## NiTe₃ [P-3m1], compare: mixture
RPBE against the same mixture relaxed again results
energy in RPBE above the mixture of its competing phases: 73 meV per atom

## La4CuSb4 [P-43m], compare: mixture
RPBE against the same mixture relaxed again results
energy in RPBE above the mixture of its competing phases: 30 meV per atom

## NbZnAl₂ [P4/mmm], compare: mixture
RPBE against the same mixture relaxed again results
energy in RPBE above the mixture of its competing phases: 68 meV per atom

## Sr₁₅LaAcHf₁₅O₄₈ [P1], compare: mixture
RPBE against the same mixture relaxed again results
energy in RPBE above the mixture of its competing phases: 14 meV per atom

## Re23OsAl24Si24 [Amm2], compare: mixture
RPBE against the same mixture relaxed again results
energy in RPBE above the mixture of its competing phases: 50 meV per atom

## Mn₁₅FeV₄N₂₀ [P4/m], compare: mixture
RPBE against the same mixture relaxed again results
energy in RPBE above the mixture of its competing phases: 66 meV per atom

## RaIrAl4 [Pmma], compare: mixture
RPBE against the same mixture results
energy in RPBE above the mixture of its competing phases: 45 meV per atom

## SrY₂Zr₆N₉ [C2/m], compare: mixture
RPBE against the same mixture relaxed again results
energy in RPBE above the mixture of its competing phases: 21 meV per atom